DFT results

| Formula | Symmetry | System | Theory | Remark | Result |
|---|---|---|---|---|---|
| a-C:H with a hydrogen content of 36 at.% (simulation cell C₉₆H₅₄) | - | reaction C=C + NH3 → C(NH2)-CH of one molecule with one C=C bond, at one 1.36 Å bond picked for a low transition state, with the attacked C bonded to 3 C, and the double bond's other C to 3 C at angles of 117° and 124° to the bond | r2SCAN+rVV10 | barely checked against measurements; the glass is a bond-switching model; probably about 0.2 eV too low, to judge by coupled cluster on molecules | relative TS energy ΔETS (w.r.t. the gas-phase reactant and guest-free glass) 1.68 eV; activation energy relative to the molecule's lowest-energy state next to the bond 1.11 eV |
| α-quartz silicon(IV) oxide | - | oxygen-hafnium pair (Oᵢ–Hf_{Si}), charge +2, spin 1, about C1 symmetry | DD-PBE0 on HSE06 geometries | - | integrated spin density summed over all Hf sites 0.00 electrons; integrated spin density summed over all O sites 1.98 electrons; integrated spin density summed over all Si sites 0.02 electrons |
| the aqueous cleavage of the Hf-O bond of Hf(OH)3-OSi(OH)3 (a cluster model of a silicate of Hf) by HCl | - | 3 further explicit waters, etchant at 1 mol/L, its parts already together, a path on which the metal first binds the new group | ωB97M-V/SMD//B3LYP-D4 | this method missed its lab check; the metal has fewer neighbors than in many solids, so may react far more easily than its film; the metal may hold too few waters; ωB97M-V's barriers on metals are below measured ones; forms with a further bridge, which can be much lower, were left out | gas-phase electronic term ΔE‡_gas of the Gibbs energy of activation at 25 °C -32.4 kJ mol⁻¹; continuum solvation term of the activation Gibbs energy ΔG‡ at 25 °C 85.3 kJ mol⁻¹; ZPE part of the Gibbs barrier (25 °C) 6.9 kJ mol⁻¹; thermal enthalpy part of the Gibbs energy barrier at 25 °C -6.5 kJ mol⁻¹; −TΔS contribution to ΔG‡ at 25 °C 15.3 kJ mol⁻¹ |
| Ga-site-doped InGaZnO₄ (R3m, W/(W + Ga) = 4 at.%, N_W = 4.9×10²⁰ cm⁻³) | - | crystal with Ga and Zn in separate layers, periodic array of neutral dopants, at the undoped r2SCAN lattice, site symmetry 3m, no spin-orbit coupling | LAK on r2SCAN geometries | not checked against measurements; another form is close in energy, and other methods may prefer it | ΔE_VBM (doped minus undoped, host cores aligned) -0.017 eV; remaining spectral weight at the top of the valence band 96 %; tungsten character of the valence band edge 0.1 %; Ev(minority spin) − Ev(majority spin) 0.005 eV; EC(doped) − EC(undoped) with the host cores aligned 0.008 eV; Bloch character retained by the conduction band edge 99 % |
| GeH₄ on aminated m-HfO₂(001) with 3.8 nm⁻² of bridging NH₂ and 3.8 nm⁻² of bridging OH | - | coverage 0.95 per nm², intact | r2SCAN+rVV10 | the surface is metastable, as it has a lower form | Bader charge on the adsorbate (net, positive for electron loss) 0.01 e; shift in the local vacuum level above the surface upon adsorption -0.08 eV |
| B3-type ZnS with Cd at 8.33% cation-site occupancy | - | stress-free, one quasi-random Zn44Cd4S48 cell | r2SCAN+rVV10 | - | average volume per cation 39.53 Å3 |
| hafnium(IV) carbide | Fm3̄m | platinum diffusion via vacancies, on C's site, paired with a vacancy of C | RPBE on r2SCAN geometries | the same calculation in r2SCAN missed its lab check | activation energy of diffusion at a fixed vacancy concentration 3.47 eV |
| tetragonal (P42/nmc) ZrO₂ co-doped with Y on 12.5% and Si on 6.25% of the cation sites, with compensating vacancies on 3.12% of the O sites | - | stress-free, one quasi-random Zr26Y4Si2O62 cell | PBEsol | not checked against measurements; the tetragonal cell is distorted, and is tetragonal only on average | average high-frequency dielectric constant ε∞ 5.22 |